First-principles data

BeAgVO4 (space group #82)
functional: PET-OMat-S (machine-learned potential)
volume: 13.5 Å3/atom

In2SnS5 (space group #1)
functional: WC
computed VBM–CBM gap: 1.46 eV

A15 Mo3Si (space group Pm-3n)
functional: PET-OMAD-S (machine-learned potential)
longitudinal sound speed in the polycrystalline material: 6.860 km s⁻¹
vt (polycrystal): 3.868 km s⁻¹
θD from the mean sound velocity: 527.2 K
measured: Debye temperature = 450 K

CrTiSiC3 (space group #156), same cell size and shape as WTiSiC3
functional: HISS
magnetization M: 0.33 μ_B/atom